{"formula": "GaBP2", "sg": "R3m", "xc": "optPBE-vdW", "lowest q = 0 optical phonon frequency ν_opt (minus sign if imaginary) [cm^-1]": 128.5}
{"formula": "trigonal AlAsSiSe", "sg": "P3m1, #156", "case": "+2% axial strain in the [11-20] direction", "xc": "PET-MAD-S 1.6+D3(BJ) (machine-learned potential)", "remark": "without LO-TO splitting", "highest-frequency Γ mode without LO–TO splitting [cm^-1]": 490}
{"formula": "PbSnSSe", "sg": "R3m", "case": "+1.6% uniaxial strain along [1-100], other dimensions held", "xc": "PBEsol", "lowest q = 0 optical phonon frequency ν_opt (minus sign if imaginary) [cm^-1]": 11.50}
{"formula": "monoclinic Ga3AlN3As", "sg": "Cm, #8", "xc": "LDA", "formation energy from the elements [eV per atom]": -0.64}